Computed values

## gaseous AuF2, name: gold difluoride
ωB97M-V without VV10//ωB97X-D3(BJ) results
dipole moment: 0.02 D